DFT results

crystal & theory & remark & calculated Tauc gap [eV] & refractive index at 633 nm \\
\hline
a-Hf0.5Zr0.29Y0.21O1.9 & r²SCAN with HSE06's shift & a learned potential made the glass & 5.33 & 2.098 \\
a-Zn0.57In0.3W0.13O1.41 & r²SCAN with HSE06's shift & a learned potential made the glass & 2.87 & 2.077 \\